Calculated properties

- gaseous ScF3, name: scandium trifluoride: ωB97M-V without VV10//ωB97X-D3(BJ) permanent electric dipole moment 0.00 D